* trigonal Cd$_{5}$HgSe$_{2}$Te$_{4}$ (space group P3m1): DFT (PBE) lowest optical phonon frequency at Γ (imaginary shown as negative) 14.87 1/cm
* wurtzite CdSe, +1.5% shear strain between [11-20] and [1-100]: DFT (PBEsol) lowest optical phonon frequency at Γ (imaginary shown as negative) 32.51 1/cm
* tetragonal Mg$_{2}$GaVP$_{4}$ (space group I-4), +2% biaxial strain in the (100) plane, other dimensions held: DFT (PBEsol) lowest optical phonon frequency at Γ (imaginary shown as negative) 85.49 1/cm
* orthorhombic AlB$_{2}$N$_{3}$ (space group Fmm2), at 1 GPa: rVV10 lowest optical phonon frequency at Γ (imaginary shown as negative) 59.72 1/cm